Computed values

compound & space group & method & mean distance from the Cu site to its 8 nearest neighbours [Å] \\
\hline
CuAu2AgSn4 & P2/m & GGA-PBEsol & 2.739 \\